First-principles data

crystal, space group, system, functional, remark, work function [eV], measured
Nb₂TiMoC₄, "I4̄m2, no. 119", "(100) slab, 11.0 Å thick layer", PBEsol, -, 3.9, -
Ba4PtAg2, C2/m, "(110) surface, 4.5 Å film", SG4, -, 2.2, -
MoNiSi, "Pnma, no. 62", "(100) slab, 6.0 Å thick layer", r2SCAN, -, 4.8, -
YbIr, -, "film with its surfaces parallel to the (110) planes, roughly 12 Å in thickness, outermost Ir sites occupied by Ag", HSE12, -, 3.3, -
TiAl₆, "C2/m, no. 12", "(100) slab, 4.7 Å thick layer", HSEsol, -, 4.0, -
RuFeIr₃, -, "film with its surfaces parallel to the (001) planes, slab thickness of about 10 Å, indexed in the ordered cell, Ir atoms nearest the surface replaced with Pd", PBEsol, -, 5.1, -
CuSbSe, "Pnma, no. 62", "(010) slab, 10.2 Å thick layer", TASK, -, 4.8, -
Mg₅PdAg₄, -, "film with its surfaces parallel to the (101) planes, ~13 Å slab cut parallel to the {510} planes of the cubic parent structure", PBEsol, -, 3.8, -
Mg₃La₃PdIn₂, "P6̄2m, no. 189", "(101̄0) slab, 6.6 Å thick layer", r2SCAN, -, 2.7, -
Pd₂B, "Pnnm, no. 58", "(110) slab, 6.9 Å thick layer", r²SCAN+SOC, -, 4.4, -
HfGa2-type TiAl₂, -, "(001) slab, 12.1 Å thick layer", r²SCAN+rVV10, -, 4.4, -
Mg₅PdCu₄, "P4/mmm, no. 123", "(110) slab, 4.4 Å thick layer", r²SCAN+SOC, -, 3.6, -
PuOBr, "P4/nmm, no. 129", "(100) slab, 6.1 Å thick layer", PBEsol, doubtful, 3.3, -
RuCoCu, -, "film with its surfaces parallel to the (101̄0) planes, roughly 9 Å in thickness, outermost Cu sites occupied by Pd", PBEsol, -, 4.8, -
Cr, Im-3m, "(311) surface, 4.7 Å film", MS1, doubtful, 3.9, Cr (Im-3m): work function 4.6 eV (average value)
CaY2Au3, P4/mmm, "(110) surface, 10.1 Å film", PBEsol, -, 3.2, -
CaYPt2, P4/mmm, "(110) surface, 7.3 Å film", HSE06, -, 3.3, -
Ta₂AgF₁₂, "P1̄, no. 2", "2D slab, 2 layers thick", HSE06+D3(BJ), -, 9.2, -
CuFeSb, "R3m, no. 160", "(112̄0) slab, 8.1 Å thick layer", SOGGA, -, 4.4, -
Zr₂S₃, "C2/m, no. 12", "(010) slab, 5.4 Å thick layer", HSE06, doubtful, 4.4, -
CeO, Fm-3m, "(001) surface, 7.4 Å film", GAM, -, 2.6, -
NbMoS₂Se₂, "C2/m, no. 12", "2D slab, 2 layers thick", LDA, -, 6.0, -
Mg6La2Ge3, -, "(10-10) film, about 7 Å thick (on the ordered crystal's own axes), with Si for the outermost Ge", v2-sregTM, -, 3.8, -
SrZn₂, -, "film with its surfaces parallel to the (101̄1) planes, roughly 14 Å in thickness, outermost Sr sites occupied by Eu", HISS, -, 2.8, -